DFT results

Within PBEsol ΔSCF on r²SCAN+rVV10 geometries, a surface Zr atom (bonded to 6 O, and to Cl of the adsorbate; 1.1 Å below the adsorbate-free surface's top heavy atom) beside reacted SiMe3Cl (split into C3H9Si (on O) and Cl (on Zr)) on clean monoclinic ZrO2(001) surface (coverage 0.93 per nm²) (remark: its lab check passed, but had no case like this; the surface is metastable, as it has a lower form; other products may be lower; less sure for a transition metal in a compound) is found to have a Zr 3d5/2 core-level shift with respect to the substrate line of -0.12 eV.